Simulation summary

Cd$_4$Ta$_2$O$_9$ in P$\bar{3}$c1 / HSE06 / cell volume per atom 13 Å³/atom
Hg$_2$TeS in Pna2$_1$ / r2SCAN+rVV10 / cell volume per atom 30 Å³/atom